Simulation summary

| Crystal | Symmetry | Case | Theory | Remark | Result |
|---|---|---|---|---|---|
| InGa2Al3Sb6 | P3m1, no. 156 | +1% biaxial strain parallel to (11-20) | r²SCAN | - | V/N 31 Å3/atom |
| MgHfZnGa | Pmmm, no. 47 | +1.5% biaxial strain parallel to (010) | HSE | - | V/N 18 Å3/atom |
| AuSH | P-1, no. 2 | - | HSE06+D3(BJ) | - | calculated lowest direct band-gap energy E_dir 1.893 eV |
| ZrIn2Ga | I4/mmm, no. 139 | - | TPSS | - | near-Fermi-level density of states (DOS, window half-width ≈ 0.2 eV) 0.311 states/eV per atom; Fermi velocity averaged over the Fermi surface 7.048 10⁵ m/s |
| weberite-type La3TaO7 | - | +0.5% uniaxial strain parallel to [100] | r²SCAN | - | V/N 15 Å3/atom |
| ZrGaSe | P4/nmm | - | HSE | without LO-TO splitting | highest phonon wavenumber at q = 0 (without LO–TO splitting) 230 cm^-1 |
| BaPtBiO6 | P312 | +0.5% uniaxial strain along [11-20] | MACE-MPA-0 (machine-learned potential) | - | lowest zone-centre optic mode frequency (negative when imaginary) 74.34 cm^-1 |
| RbNbO3 | R3m | - | r²SCAN | - | E_f -2.7 eV atom⁻¹ |
| BaZn2GaGe | I-4m2, no. 119 | - | GGA-PBEsol | without LO-TO splitting | highest phonon wavenumber at q = 0 (without LO–TO splitting) 171 cm^-1 |
| bcc Ta | - | applied [110]–[001] shear of +4.5% | mBEEF | doubtful | strain energy per atom 7.641 meV per atom |
| Y2SbTe | P4/mmm, no. 123 | using the In2SbTe cell parameters | r²SCAN | - | near-Fermi-level density of states (DOS, window half-width ≈ 0.2 eV) 0.364 states/eV per atom; Fermi velocity averaged over the Fermi surface 7.463 10⁵ m/s; intraband plasma frequency ω_p (isotropic average) 4.448 eV; free-carrier plasma energy in the ab plane 4.405 eV; ħω_p,c 4.532 eV; mean ρ_0 × λ over crystal directions 19.68 10⁻¹⁶ Ω m² |
| MgCu2SiS2TeSe | P1, no. 1 | - | optB88-vdW | - | mixing enthalpy with respect to C2 MgCu2SiS2Se2 and C2 MgCu2SiS2Te2 5.778 meV per atom |
| SrMoIr | P4/nmm, no. 129 | - | GGA-PBEsol | without LO-TO splitting | highest phonon wavenumber at q = 0 (without LO–TO splitting) 264 cm^-1 |
| C2SiGe3 | Imm2, no. 44 | - | r²SCAN | - | E_f 0.8 eV atom⁻¹ |
| ZnHg4S4Te | I-4, no. 82 | - | HSE | - | Debye characteristic temperature from elastic data 185.7 K |
| KNaIn2Si2 | P4mm, no. 99 | - | GAM | - | V/N 27 Å3/atom |
| Ni6InSb | P-6m2, no. 187 | - | PET-OMat-S (machine-learned potential) | without LO-TO splitting | highest phonon wavenumber at q = 0 (without LO–TO splitting) 261 cm^-1 |
| SnGe3Se4 | Cm, no. 8 | - | r2SCAN+rVV10 | - | average nearest-neighbor distance around Ge (CN = 3) 2.570 angstrom; average nearest-neighbor distance around Sn (CN = 3) 2.730 angstrom |
| BaSrSc2Se6 | Cm, no. 8 | - | r²SCAN | - | low-frequency dielectric constant 15 |
| TaPt5 | C2/m, no. 12 | -1.5% biaxial strain parallel to (001) | GGA-PBEsol | - | near-Fermi-level density of states (DOS, window half-width ≈ 0.2 eV) 0.638 states/eV per atom; strain energy per atom 8.108 meV per atom; mean in-plane normal stress in the tension-positive convention -5.862 GPa |
| InGa2P3 | I-4m2, no. 119 | -2.4% biaxial strain parallel to (001) | GGA-PBEsol | without LO-TO splitting | highest phonon wavenumber at q = 0 (without LO–TO splitting) 371 cm^-1 |
| ZrAuAl | P63mc | - | HSEsol | - | calculated electronic band gap 0.0 eV |
| H3BOF4 | P-1, no. 2 | at 1.5 gigapascals | rVV10 | - | lowest zone-centre optic mode frequency (negative when imaginary) 87.34 cm^-1 |
| InAlTe2 | R-3m, no. 166 | - | GGA-PBEsol | - | near-Fermi-level density of states (DOS, window half-width ≈ 0.2 eV) 0.290 states/eV per atom; Fermi velocity averaged over the Fermi surface 6.879 10⁵ m/s; Voigt–Reuss–Hill shear modulus 17.81 GPa; isotropic Young's modulus in the Voigt–Reuss–Hill (VRH) scheme 46.42 GPa; second-order elastic constant C11 75.94 GPa; second-order elastic constant C12 31.47 GPa |